Computed values

compound & case & theory & remark & log10 of the uptake rate on Ru(0001) over that on AlN (150 °C) & log10 of the uptake rate on Ru(0001) over that on AlN (250 °C) & log10 of the uptake rate on Ru(0001) over that on AlN (350 °C) \\
\hline
bare Ru(0001) versus AlN(0001), with NH2 on three in four of the top Al atoms and NH3 on the rest & initial uptake of tricarbonyl(trimethylenemethane)ruthenium after the inhibitor aniline (100 Pa; a layer with a one-molecule gap in each cell wherever it stays), precursor at 10 Pa & transition-state theory on optB88-vdW//r2SCAN+rVV10 (no better than guessing on published processes) & r2SCAN+rVV10 missed its lab check on sticking probabilities; first steps on ideal surfaces, not a film's selectivity; this approach missed its lab check on selectivity; uptake on AlN may be too low; uptake on Ru(0001) may be too high & 16.9 & 14.4 & 12.6 \\